Computed values

crystal, symmetry, functional, electronic density of states near the Fermi level (within about 0.4 eV) [states/eV per atom]
Al12Mo, Im-3, DFT-PBE, 0.327